{"compound": "reduced-density amorphous InGaZnO4 (ρ = 4.75 g cm⁻³)", "system": "H atom (neighbours Ga at 1.53 Å (which has 3 O); nearest O at 2.73 and 2.89 Å; H at 2.00 Å) at an O vacancy holding two H (charge 0; as two H on metals; the missing O was bonded to 1 In, 1 Ga and 1 Zn; nearest metals Ga at 2.0 Å, Zn at 2.2 Å, In at 2.2 Å, Ga at 3.0 Å and Zn at 3.7 Å)", "method": "r²SCAN", "remark": "such values missed their lab check, which had only other elements; a learned potential made the glass", "quadrupole coupling C_Q of ²H [MHz]": 0.083, "field-gradient asymmetry η": 0.02}
{"compound": "amorphous oxide of In and Ga in the atomic ratio 1:1", "system": "H atom (neighbours Ga at 1.58 Å (which has 3 O), In at 2.01 Å (5 O); nearest O at 2.49 and 2.53 Å) at an O vacancy holding two H (charge +2; as one H on metal and a hydroxyl; the missing O was bonded to 1 In and 2 Ga; nearest metals Ga at 1.6 Å, In at 2.1 Å, Ga at 2.7 Å, Ga at 3.0 Å and In at 3.2 Å)", "method": "r²SCAN", "remark": "such values missed their lab check, which had only other elements; a learned potential made the glass", "quadrupole coupling C_Q of ²H [MHz]": 0.082, "field-gradient asymmetry η": 0.25}